Simulation summary

At the r²SCAN level, LaRhC(102) surface (P42/mmc) shows a work function of 2.66 eV.
According to GW (G0W0@r²SCAN), ZnAl3As3S (Pmn21) (start: r²SCAN) has a calculated band gap of 2.83 eV.
At the r²SCAN+D4 level, GeS (R3m) shows a net magnetic moment of 0.00 μB per atom.
According to PBEsol, CsSr2LaNi8P8 (P4/nmm) has a lowest plasma frequency of any direction of 0.50 eV, a highest plasma frequency of any direction of 4.75 eV, a plasma frequency along a of 4.75 eV, a plasma frequency along b of 4.75 eV, a plasma frequency along c of 0.50 eV and a root-mean-square Fermi velocity of 3.99 10⁵ m/s.
At the GW (G0W0@r²SCAN) level, ZnAl4ON4 (Cmc21) shows a calculated band gap of 5.08 eV.
According to r²SCAN, CaBe3O4(10-12) surface (P-62c) (remark: perhaps lowered by a distortion) has a surface energy of 1.04 J/m².
At the r²SCAN+rVV10 level, CuCdPtO4 (P2/m) shows a density of 8.81 g/cm³, an energy above competing phases of 244 meV/atom and a cohesive energy of 3.99 eV/atom.
According to r²SCAN, TiNbRu2 (Fm-3m) has a shear modulus of 81 GPa and a Young's modulus of 219 GPa.
According to r²SCAN, Ti4C3O (R-3m) has a formation energy of -1.48 eV per atom.
According to r²SCAN+U, MnNbBO5 (P-1) has a volume of 10.9 Å³ per atom.
According to r²SCAN+rVV10, Mg2InSbTe2(21-30) surface (P63mc) has a surface energy of 0.54 J/m².
According to HSE06, LaWB4 (P6/mmm) has a free path beyond which half of the heat is carried at 300 K by the Boltzmann equation in HSE06 of 65.8 nm and a share of the heat-carrying phonons' scattering that is by four-phonon collisions at 300 K by the Boltzmann equation in HSE06 of 12.5 %.